Formula & Method & Remark & Result \\
\hline
Σ73 (11 5 0)[001] symmetric tilt grain boundary in bcc W & r2SCAN & this method missed its lab check & grain boundary energy 3.051 J/m²; excess volume per area 0.35 Å \\
Σ31 (7-32)[11-2] symmetric tilt grain boundary in fcc Cu & PBEsol & the same calculation in r2SCAN missed its lab check; a lower structure may exist; may depend on the cell's size & grain boundary energy 0.824 J/m² \\
symmetric Σ9 [1-10] tilt grain boundary with (114) boundary plane in fcc Ir & RPBE & the same calculation in r2SCAN missed its lab check; a lower structure may exist & grain boundary energy 1.478 J/m² \\